Computed values

Task: estimate the RPBE//r²SCAN+rVV10 result for a neutral As atom on N's site in clean GaN (11-20) (in-plane supercell area 1.14 nm²) (remark: r2SCAN+rVV10 missed its lab check).
Answer: surface-layer segregation energy relative to the fifth atomic layer (negative if favorable) -3.57 eV, subsurface segregation energy from the fifth to the second atomic plane (negative if favourable) -0.60 eV, segregation energy from the fifth to the third atomic layer (negative if favorable) -0.33 eV and E_seg(5→4) (negative = favourable) -0.07 eV

Task: estimate the HSE06-D3(BJ)//r²SCAN+rVV10 result for a neutral P atom on N's site in clean GaN (11-20) (in-plane supercell area 1.14 nm²) (remark: r2SCAN+rVV10 missed its lab check).
Answer: surface-layer segregation energy relative to the fifth atomic layer (negative if favorable) -2.44 eV, subsurface segregation energy from the fifth to the second atomic plane (negative if favourable) -0.35 eV, segregation energy from the fifth to the third atomic layer (negative if favorable) -0.25 eV and E_seg(5→4) (negative = favourable) -0.05 eV